Formula	System	Method	Remark	Result
amorphous Ga-Zn-O with Ga:Zn = 5:1	Ga atom (bonded to 4 O at 1.83 to 1.86 Å) (the lower in coupling of 2 such), non-defective cell, melt-quench realization 6	HSE06 on r²SCAN geometries	such values missed their lab check; a learned potential made the glass	C_Q(⁷¹Ga) -13.0 MHz
amorphous indium gallium zinc oxide with an atomic ratio of In:Ga:Zn = 1:4:1	Ga atom (bonded to 4 O; 3.34 Å from the defect) at an O vacancy with one H 2.6 Å away (charge -1; as H on metal; the missing O was bonded to 1 In and 2 Ga; the metals nearest to the vacant site are Ga at 1.4 Å, In at 1.9 Å, Ga at 2.1 Å, Zn at 3.1 Å and Ga at 3.4 Å)	HSE06 on r²SCAN geometries	such values missed their lab check; a learned potential made the glass; metals trap two of the electrons, and in HSE06 such forms are almost never as stable as charge +1	C_Q(⁷¹Ga) -16.7 MHz
amorphous In-Ga-O with In:Ga = 1:5	Ga atom (bonded to 4 O; 3.15 Å from the defect) at an O vacancy holding one H (charge +1; as H on metal; the missing O was bonded to 4 Ga; nearest metals Ga at 1.9 Å, Ga at 2.1 Å, Ga at 2.5 Å, Ga at 2.7 Å and Ga at 3.0 Å)	HSE06 on r²SCAN geometries	such values missed their lab check; a learned potential made the glass; the structure isn't a minimum in HSE06; includes a lasting rearrangement of the glass	C_Q(⁷¹Ga) -21.5 MHz
amorphous In-Ga oxide (In:Ga = 1:2)	Ga atom (bonded to 5 O; 3.74 Å from the defect) at an O vacancy (charge 0; the missing O was bonded to 3 In and 1 Ga; nearest metals Ga at 1.8 Å, In at 2.0 Å, In at 2.0 Å, In at 2.8 Å and In at 3.6 Å)	r2SCAN	such values missed their lab check; a learned potential made the glass	C_Q(⁷¹Ga) 18.8 MHz; EFG tensor asymmetry 0.44
amorphous Ga-Zn-O with Ga:Zn = 2:1	Ga atom (bonded to 4 O; 3.51 Å from the defect) at an O vacancy (charge +2; the missing O was bonded to 2 Ga and 1 Zn; nearest metals Zn at 1.9 Å, Ga at 1.9 Å, Ga at 3.0 Å, Zn at 3.3 Å and Ga at 3.5 Å)	r2SCAN	such values missed their lab check; a learned potential made the glass; the sign means little, as η is near 1	C_Q(⁷¹Ga) 16.5 MHz; EFG tensor asymmetry 0.97